Calculated properties

crystal & space group & functional & result \\
\hline
tetragonal Hf2Au & I4/mmm, No. 139 & DFT-r2SCAN & shear modulus 66 GPa; Young's modulus 171 GPa \\
tetragonal Y5BeS4 & I4/m, No. 87 & DFT-r2SCAN & bulk modulus 85 GPa \\